{"formula": "MgTiPt4Ga2", "sg": "Amm2", "xc": "MACE-MPA-0 (machine-learned potential)", "bulk modulus [GPa]": 140}